Simulation summary

Crystal  Space group  Case  Functional  Remark  Result
C1 Lu3  Immm  same cell size and shape as Y<sub>3</sub>C  r²SCAN  -  DOS within ~0.2 eV of E<sub>F</sub> 1.154 states/eV per atom; average electron speed at the Fermi level 1.873 10⁵ m/s
C3 Ca3 Se1  P-6m2  -1.5% [0001] uniaxial strain  r²SCAN  -  strain energy E<sub>s</sub> 1.769 meV per atom; axial stress under uniaxial loading (tensile positive) -1.993 GPa
D019 Fe3Ga  P63/mmc  -  PBEsol+DMFT  -  largest lasting magnetic moment of any d shell in the paramagnetic regime 1.455 μB; largest unscreened (instantaneous) d-shell local moment 2.180 μB; m*/m<sub>band</sub> 3.715
Te2 Tl1 Y1  R3m  -  HISS  -  average electron effective mass 0.45 mₑ
Ga1 In1 P1 Sb1  Pmm2  +1.5% [100] uniaxial strain  CHGNet 0.3.0 (machine-learned potential)  doubtful: it relaxed to a cell whose proportions differ from the given one's by over 8%  volume 27.5 Å^3/atom
Li3 S1 Sb1 Se3  Cm  -  vdW-DF3-opt2  -  volume 24.1 Å^3/atom
Cs3ClBr2  P-3m1  -  rSCAN  -  calculated direct band gap 4.925 eV
F1 La1 S1  P4/nmm  -  PET-MAD-S 1.6 (machine-learned potential)  -  enthalpy of formation -3.50 eV/atom
Bi1 Ge1 O5 Sb1  Cm  +0.8% [001] uniaxial strain  CHGNet 0.3.0+D3(BJ) (machine-learned potential)  -  strain energy E<sub>s</sub> 0.250 meV per atom; axial stress under uniaxial loading (tensile positive) 0.678 GPa
Pt3SSe2Te3  P3m1  +1% uniaxial strain along [1-100]  r2SCAN+D3(BJ)  -  lowest zone-center optical phonon frequency (negative if imaginary) 28.21 cm-1
Ga2 N4 Sn1 Zn1  I-4  -  GGA-PBEsol  -  stiffness matrix element C13 135.4 GPa; stiffness matrix element C33 228.0 GPa; stiffness matrix element C44 122.7 GPa; ν<sub>H</sub> 0.285; polycrystalline longitudinal sound velocity 6.632 km s⁻¹; transverse sound velocity v<sub>t</sub> of the polycrystalline aggregate 3.638 km s⁻¹
Mo4Cu3Pt  Cmm2  -  r²SCAN  -  DOS within ~0.2 eV of E<sub>F</sub> 0.614 states/eV per atom